{"formula": "LaPt₃Ge₂", "sg": "No. 191", "xc": "DFT-r2SCAN", "formation energy from the elements [eV per atom]": -0.75}